DFT results

Within r²SCAN, a neutral Cd vacancy (site 3 of 4) in Cd4ZnS4Se [Cm] (30-atom cell, from the pure elements) (remark: doubtful) is found to have an E_form of 4.41 eV.